DFT results

crystal	space group	case	method	remark	result	observed
IrNiSi2	Pmc21, no. 26	(010) slab, film thickness 17.9 Å	PBE	-	mean distance to the closest neighbouring atom 2.334 Å; film thickness measured between the outermost atomic centers 16.81 Å; shortest nearest-neighbor distance 2.312 Å	-
indium(III) nitride	-	(11-20) slab, film thickness 7.1 Å	revPBE+D3(BJ)	-	valence band maximum below the vacuum level 5.3 eV	-
Al2AsP	P-4m2, no. 115	-	PBE	doubtful	static k value 11	-
InGaSSe	P3m1, no. 156	sheet, N = 3 layers	PET-OMAD-S+D3(BJ) (machine-learned potential)	-	energy of cleavage 0.5 J/m^2	-
InGaTe2	-	Ge-for-Ga substitution in a sheet, dopant: Ge, 11.1%	LDA	doubtful	net spin magnetisation per cell 0.183 Bohr magnetons; largest atomic spin magnetic moment 0.019 Bohr magnetons	-
BiSbSe3	R3m, no. 160	-	PBE	doubtful: it includes the strain energy of another functional's geometry	ΔEf -0.3 eV per atom	-
Mg2SnSiO6	Cc, no. 9	-	PBEsol	-	D_calc 4.353 g/cm^3; mean distance to the closest neighbouring atom 1.835 Å; unit-cell parameter a 9.781 Å; b-axis lattice constant 8.876 Å; c 5.203 Å; conventional unit-cell parameter β 100.2 degrees	-
GeSb2Se2Te2	-	Bi-for-Te substitution (site 1 of 2) in a sheet, site fraction 1/8	LDA	doubtful: it includes the strain energy of another functional's geometry	energy of substitution 0.7 eV	-
Zn2SSe	P3m1, no. 156	-	HSE06@PBE	-	computed Eg 2.8 eV	-
CsRbCl2	P-3m1	(10-10) surface, 4.0 Å film	PBEsol	-	mean distance to the closest neighbouring atom 3.145 Å; film thickness measured between the outermost atomic centers 1.580 Å; shortest nearest-neighbor distance 3.109 Å	-
Pb2STe	P3m1, no. 156	(11-20) slab, film thickness 4.3 Å	PBEsol	-	computed Eg 1.1 eV	-
HfTaNbC3	I4mm, no. 107	neutral C vacancy defect (next to 1 Hf, 1 Nb and 4 Ta), 30-site supercell, all Δμ = 0 relative to the elemental phases	PBE	-	formation enthalpy 0.5 eV	-
Ga8PAs7	Cm	-	PBE	-	mean separation ⟨d⟩ between gallium and its 4 closest neighbors 2.476 Å	-
4H-Ge	P63/mmc	In substituting for Ge (site 1 of 2), 12.5% In	HSEsol	doubtful	net spin magnetisation per cell 0.000 Bohr magnetons; largest atomic spin magnetic moment 0.000 Bohr magnetons	-
Mg4CdSe5	R3m, no. 160	-	PBE	-	ΔEf -1.1 eV per atom	-
hafnium orthosilicate	P-421m, no. 113	(100) slab, film thickness 4.5 Å	r²SCAN	-	computed Eg 5.6 eV	bulk HfSiO4 (amorphous): band gap = 6.0 eV